Simulation summary

Compound; Symmetry; System; Theory; Remark; Result
MoTi4C5; R-3m; substitutional Zr on the Ti site (site 1 of 2), 8.33% Zr; DFT-r2SCAN; doubtful: the cell may not be fully relaxed; electronic density of states near the Fermi level (within about 0.4 eV) 0.247 states/eV per atom
calcium tungstate (CaWO4); P2/c; substitutional Sr on the Ca site, 1 in 4; DFT-r2SCAN; -; "cell length a 5.216 angstrom; b-axis length 5.744 angstrom; c-axis lattice parameter 5.236 angstrom; ⟨d_NN⟩ (dopant site, 6-fold coordination) 2.473 angstrom; ΔV_atom/V_atom 2.427 %"
ordered WSe1.5Te0.5; -; substitutional S on the Se site (site 1 of 3) in a sheet, 16.7% S; mBEEF; -; calculated HOMO-LUMO gap 0.091 eV
Ti6Ba2O13; C2/m; substitutional Lu on the Ti site (site 3 of 3), 1 in 12; PET-OMAD-S (machine-learned potential); -; ΔE_sub 1.33 eV